r2SCAN gives TiNb3O6 [R-3] a centre of the filled O p states of -5.23 eV.
r2SCAN gives rhenium dioxide [P2_1/c] a centre of the filled O p states of -6.24 eV.
PBEsol gives Nb7 O11 Si2 [P-3m1] a centre of the filled O p states of -7.19 eV.
r2SCAN gives Ba1 O3 Ta1 [Pm-3m] a centre of the filled O p states of -6.42 eV.
r2SCAN gives O4 Re1 W1 [P2_1] a centre of the filled O p states of -6.45 eV.
r2SCAN gives CaTa2NbO6 [Immm] a centre of the filled O p states of -6.51 eV.
r2SCAN gives Ba3RhO5 [P4/mmm] a centre of the filled O p states of -2.50 eV.